SrGaSb (strontium gallium antimonide) (P3m1, No. 156); TASK; hole mass (harmonic mean over directions): 0.313 m_e
LiYTe$_2$ (lithium yttrium telluride) (R3m, No. 160); LDA; hole mass (harmonic mean over directions): 0.988 m_e
Pb$_2$Sn$_2$HgSe$_5$ (lead tin mercury selenide) (Cm, No. 8); r2SCAN; hole mass (harmonic mean over directions): 0.213 m_e
Ba2Nb2O7 (C2/m); vdW-DF-cx; hole mass (harmonic mean over directions): 2.563 m_e
ordered Hf$_{0.2}$Zr$_{0.8}$S$_2$ (C2/m, No. 12); rVV10; hole mass (harmonic mean over directions): 0.707 m_e; shear modulus (Hill average): 24.58 GPa; Young's modulus (Hill average): 60.97 GPa; Poisson's ratio (Hill average): 0.240
Na3PTe4 (I-43m); HLE17; hole mass (harmonic mean over directions): 0.749 m_e
ordered Na$_{1.75}$Li$_{0.25}$S (Pm, No. 6); r2SCAN; hole mass (harmonic mean over directions): 0.901 m_e; highest zone-centre vibration of the computed cell: 320.2 cm⁻¹; energy of mixing from Li2S and Na2S in the Pnma structure: -1.318 meV/atom
AsBrS (P$\bar{1}$, No. 2); LDA (remark: doubtful); hole mass (harmonic mean over directions): 0.732 m_e
Al$_4$As$_3$PSi$_4$ (Cm, No. 8); rev-vdW-DF2; hole mass (harmonic mean over directions): 0.251 m_e
InAl2CNO (R-3m); TASK; hole mass (harmonic mean over directions): 0.588 m_e
La$_2$H$_2$Te$_2$SeS (Pm, #6); MS1; hole mass (harmonic mean over directions): 0.718 m_e
ordered Ga$_2$Te$_{1.5}$Se$_{1.5}$ (P1, No. 1); LDA; hole mass (harmonic mean over directions): 0.260 m_e; energy of mixing from Ga2Se3 and Ga2Te3 in the Cc structure: 9.568 meV/atom